Calculated properties

We ran r²SCAN on Ag₅Al₄ (I4/mmm) and found that its crystallographic density Dx is 7.279 g/cm³, its average nearest-neighbor distance is 2.809 Å, its unit-cell edge length a is 8.617 Å, its cell length c is 3.977 Å and its average distance from Ag to its 12 nearest neighbors is 2.862 Å.